{"formula": "SbB₅P₆", "sg": "Amm2", "xc": "PBE+D3(BJ)", "density [g/cm³]": 3.083, "mean distance to the nearest neighbour [Å]": 1.904, "lattice constant a [Å]": 6.520, "lattice constant b [Å]": 3.292, "lattice constant c [Å]": 18.15, "mean distance from the Sb site to its 3 nearest neighbours [Å]": 2.351}